According to DFT (PBEsol), wurtzite AlN co-doped with Sr (12.5% of cation sites) and Hf (12.5% of cation sites) (stress-free, Al₃₆Sr₆Hf₆N₄₈ SQS supercell, one configuration) has an open-circuit longitudinal sound velocity along the c axis of 7.48 km s⁻¹. According to r2SCAN on r2SCAN+rVV10 geometries, a surface O atom (bonded to 2 Zn, and to Zr of the adsorbate; accepting an H bond from O; 1.7 Å below the adsorbate-free surface's top heavy atom) beside the adsorbed product of the step O-H* + O-Zr(NMe2)3* → (O)2Zr(NMe2)2* + HNMe2 (earlier: Zr(NMe2)4 binds at O-H and loses NMe2 as HNMe2) on a-InGaZnO₄ (6.9 OH/nm²) (at a coverage of 0.86/nm²) (remark: one small patch, and a learned potential made the glass; the surface is metastable, as it has a lower form; the product may have lower forms) has a net Bader charge of the oxygen atom in the ground state of -1.28 e and an atoms-in-molecules (AIM) charge on O with the core vacancy present and its charge counted of -0.80 e. According to ωB97X-D3(BJ), the abstraction CrO₂Cl₂(g) + CH₃(g) → CrO₂Cl(g) + CH₃Cl(g) has a Cr Hirshfeld charge (first product) of 0.77 e, a r_C–Cl (new bond in product 2) of 1.77 Å, a C-Cl Mayer BO (bond formed, product 2) of 0.97 and a Hirshfeld charge on C in the second product of -0.08 e. According to r2SCAN+rVV10, polar orthorhombic (Pca21) HfO2 with Sc on 3.12% of the cation sites and H on 1.56% of the anion sites (stress-free, one quasi-random Hf31ScO63H cell, uniform polarization reversal with the polar and spacer layers swapping roles) (remark: not checked against measurements; another path to the same state is lower) has a ΔE_sw (switching barrier) of 97.2 meV per formula unit. According to rev-vdW-DF2, W(CH₃)₆ on the Si-terminated tetragonal WSi₂(112) surface at an initial Cl coverage of 6.4 atoms/nm² (lateral cell area: 1.24 nm²) (remark: the surface itself rearranges; an adsorbed state may be short-lived; only a state on top of the layer, and a chemisorbed one may have been missed; the layer has a lower arrangement that the search missed; may include a further rebuilding of the surface) has a d_max(W-C) within the adsorbate of 2.19 Å. At the r2SCAN meta-GGA level, the Hᵢ–Hᵢ center in cubic Sc₂O₃ [Ia3̄] (charge 0, C1 symmetry, local vibrational mode: the 2nd highest of 4, a rattling of H2 mixed with its rotation, which is far from harmonic) (remark: the structure may be metastable in r2SCAN) shows a ν_harm of 1094 cm^-1 and a harmonic LVM frequency ω after D substitution of both H atoms in the defect of 784 cm^-1. According to HSE06 hybrid DFT, oxygen vacancy (V_O) in amorphous tin zinc oxide with Sn:Zn = 2:1 (averaged over sites) (remark: a learned potential made the glass; probably too shallow; leaves out levels buried in the valence band, so may be too shallow; some of its traps are shallow in r2SCAN, and may ionise in a larger cell) has a filled KS defect level vs. CBM, q = 0 of -0.97 eV. At the DFT (PBEsol) level, the band of the Si-O stretch of OH bonded to Si (mixed with the bend of OH bonded to Si; motion of the slab's own bonds; the higher in wavenumber of 2 such; one mode per cell) at the reacting site before the step O-H* + SiMe3(NMe2) → O-SiMe2(NMe2)* + CH4 on amorphous SiO₂ with a surface OH density of 4.1 nm⁻² (A_cell = 1.5 nm²) (remark: such values missed their lab check in r2SCAN+rVV10; one small patch, and a learned potential made the glass) shows a ν̃_harm of 1057 cm^-1. According to r2SCAN+rVV10, Ta(NMe2)5 adsorbed on a free monolayer of WS2 (molecular adsorption, coverage 0.72 nm⁻²) has a deformation energy of the surface of 0.00 eV, an adsorbate strain energy (distortion/interaction analysis) of 0.04 eV, an E_int between the deformed adsorbate and surface of -0.82 eV and a nonlocal correlation contribution to the adsorption energy (dispersion) of -0.68 eV. According to DD-r2SCAN, Rh on In's site in zinc-blende InP [F-43m] (net spin 0 μB at charge +2 and 1 μB at charge +1) (remark: such barriers missed their lab check, and real ones can be far lower) has an electron capture barrier from Marcus theory (initial charge state +2) of 1.76 eV, a classical h⁺ capture barrier (CCD curve crossing, q_initial = +1) of 0.00 eV and a non-radiative hole-capture barrier by Marcus theory, starting from charge state +1 of 0.00 eV. According to r2SCAN meta-GGA, an interstitial Ni in organosilicate glass (SiCOH) with a methyl-to-Si ratio of 1 (q = -1, E_F = E_g/2 above the VBM, average of the lowest-energy sites of all cells) (remark: not checked against measurements; the glass is a bond-switching model) has a dissolution energy relative to bulk Ni of 4.74 eV and a solution energy relative to an isolated Ni atom of 0.15 eV. At the r2SCAN meta-GGA level, heavily hafnium-doped ZnO (P63mc, 6.25% of the zinc replaced, 2.6×10²¹ dopant atoms/cm³) (neutral dopants in a periodic supercell, lattice constants fixed at the undoped r2SCAN values, 3m site symmetry) (remark: not checked against measurements; another form is close in energy, and other methods may prefer it) shows a spin-orbit-induced change in the band-filling energy E_F − E_c of the undoped host at equivalent rigid-band electron doping of 0.001 eV. At the optB88-vdW//rev-vdW-DF2 level, the surface reaction SiH₂I₂* → SiHI₂* + H* over CoSi(100) (Co/Si termination) at an acac coverage of 2.6 per nm² (1.56 nm² cell, acac: acetylacetonate) (remark: the same calculation in rev-vdW-DF2 missed its lab check on clean surfaces' barriers) shows an activation energy of the reverse reaction from the separately adsorbed products of 0.36 eV and a transition-state energy referenced to the vapour-phase reactant of -1.07 eV. According to optB88-vdW//rev-vdW-DF2, the reaction Ru(C6H6)(chd)(g) + AlH3(N(CH3)3)(g) → RuAl(s) + C6H6(g) + 3/4 N(CH3)3(g) + 13/4 C2H4(g) + 1/4 HCN(g) (chd: 1,3-cyclohexadiene) (remark: this method missed its lab check, putting depositions too far uphill) has a reaction energy (electronic) of -0.88 eV, a reaction free energy at 200 °C with each gas at 1 bar of -3.42 eV, a reaction free energy at 300 °C with each gas at 1 bar of -3.94 eV and a reaction free energy at 400 °C with each gas at 1 bar of -4.46 eV. According to r2SCAN-D4/SMD//B3LYP-D4, hydrolysis of the Si–Ge bond in the SiGe cluster model Si(GeH₃)(OH)F-GeH₃ by H2O in aqueous solution (+3 explicit H2O, pure H2O, associative) (remark: this method missed its lab check; ωB97M-V's barriers for Ge and SiGe are far above those from measured etch rates) has a free energy of activation ΔG_act (25 °C, max. rise from reactants or any prior minimum) of 59.6 kJ mol⁻¹ and a log10 of the Eyring rate constant per bond (s⁻¹) in pure water at 25 °C of 2.4. According to r2SCAN with a full core hole, an O atom (neighbours Zn at 1.91 Å (which has 4 O), In at 2.09 Å (6 O), In at 2.18 Å (6 O), In at 2.64 Å (5 O)) in amorphous In-Zn oxide (In:Zn = 2:1) (defect-free, quenched sample 6, 1 eV broadening, energy scale calibrated to ZnO's measured peak) (remark: such values missed their lab check; a learned potential made the glass) has an oxygen K-edge XAS onset (0.25 Mb cross-section threshold) of 531.70 eV, an E_centroid (O K-edge XAS, 528–548 eV) of 538.02 eV, an E_peak (O K-edge XAS, peak 1 of 3) of 534.4 eV, an O K-edge absorption peak energy (2nd of 3 peaks) of 536.0 eV and an O K-edge XANES peak position (peak 3 of 3) of 539.3 eV. At the r2SCAN+rVV10 level, a freestanding (111)-oriented HfO₂ thin film 5 cation layers thick, cut from the ferroelectric orthorhombic Pca2_1 phase (bulk P along [001], 1 surface oxygen per face per 45 Å² cell replaced, each by 2 chlorine atoms) (remark: not checked against measurements; it may have no barrier to the lower form; only metastable) shows a vacuum level difference between the polar faces (positive minus negative) of -2.05 eV and an IP − IP_bare (each from the bulk valence band edge and averaged over both faces) of 0.77 eV. At the LAK on r2SCAN geometries level, the F-43m CdTe host with antimony incorporated at 6.25% of the tellurium lattice positions (9.0×10²⁰ cm⁻³) (neutral dopant repeated periodically, cell clamped at the dopant-free r2SCAN+rVV10 lattice, SO coupling ignored) (remark: not checked against measurements) shows a hole Fermi energy (E_v − E_F) with the acceptors replaced by host atoms and their holes compensated by jellium of 0.195 eV. At the r2SCAN meta-GGA level, a freestanding 1.76-nm-thick (100)-oriented thin film of TaN [Fm3̄m] (conduction along [011] at 300 K, 8 atomic planes thick) (remark: not checked against measurements) shows a Sharvin conductance per unit width of 26.8 G₀/nm, a specific ballistic conductance G_b/A of 1.18 ×10¹⁵ S/m², a conductance per unit cross section relative to bulk in the ballistic limit of 0.717 and a ratio of electrical conductivity to that of the bulk for a common constant relaxation time of 0.571. According to PBEsol ΔSCF on r2SCAN+rVV10 geometries, an N atom (bonded to 2 C and Hf; one of 2 alike) of intact adsorbed Hf(NEtMe)4 on hydroxylated monoclinic ZrO2(-111), with 4.5 bridging OH per nm² (coverage 0.75 per nm²) (remark: its lab check passed, but had no case like this; at best metastable, as a reacted form is lower; a bond of the surface opens) has a N 1s core ionization energy (relative to the vacuum level of the surface with no adsorbate, calibrated using one experimental peak) of 402.02 eV. According to LAK with a full core hole on r2SCAN geometries, an O atom (neighbours Ga at 1.89 Å (which has 4 O), In at 2.13 Å (5 O), In at 2.27 Å (5 O), In at 2.32 Å (5 O)) in amorphous In-Ga-Zn-O (In:Ga:Zn = 2:2:1) (melt-quench model no. 7, without defects, 1 eV smearing, energy calibration from the experimental ZnO peak position) (remark: such values missed their lab check; a learned potential made the glass) has an oxygen K-edge XAS onset (0.25 Mb cross-section threshold) of 531.97 eV, an E_centroid (O K-edge XAS, 528–548 eV) of 538.50 eV, an E_peak (O K-edge XAS, peak 1 of 3) of 533.8 eV, an O K-edge absorption peak energy (2nd of 3 peaks) of 538.1 eV and an O K-edge XANES peak position (peak 3 of 3) of 540.2 eV. According to HSE06 ΔSCF, an O atom (bonded to 1 H at 0.97 Å and 1 Si at 1.58 Å with an angle of 128°; bonded to the added H; 4.2 Å into the amorphous SiO2 from the interface) at an O vacancy with added H (charge +3; 4.6 Å into the amorphous SiO2 from the interface) in a stack of a-SiO₂/a-InGaZnO₄ stack (model 2) (remark: atoms' shifts narrowly missed their lab check; one small model of the interface; includes a wider rearrangement of the stack; atoms move off their sites; the passivant doesn't stay bonded at the defect; includes this model's interface dipole) has a ΔE_B(O 1s) referenced to the average line position inside the a-InGaZnO₄ layer without the defect of 3.61 eV. According to r2SCAN meta-GGA, an In atom (bonded to 5 O; to 6 O without the defect; 2.86 Å from the defect) at interstitial H (charge -1; as a hydroxyl; nearest metals Zn at 2.4 Å, Ga at 2.4 Å, Ga at 2.5 Å, Ga at 2.7 Å and In at 2.9 Å) in amorphous In-Ga-Zn-O (In:Ga:Zn = 3:2:1) (remark: such values missed their lab check, which had only other elements; a learned potential made the glass; metals trap two of the electrons, and in HSE06 such forms are almost never as stable as charge +1; includes a lasting rearrangement of the glass) has a nuclear quadrupole interaction constant C_Q(¹¹⁵In) of -302 MHz and an electric field gradient asymmetry parameter of 0.59. According to HSE06 hybrid DFT, the Sc_Mg–Ti_Mg center in rocksalt MgO (charge 0, spin 3/2, about C2v symmetry, nucleus: O with 6 Mg at 2.08 to 2.11 Å, 4.7 Å from the atom with the most spin, mean of 2 alike) has a ¹⁷O HFC principal value A_ii (lowest in magnitude) of -0.41 MHz, an intermediate-magnitude principal value of the ¹⁷O hyperfine tensor of -0.42 MHz, a ¹⁷O HFC principal value A_ii (greatest in magnitude) of -0.79 MHz and a core contribution to the ¹⁷O Fermi contact term of 0.02 MHz.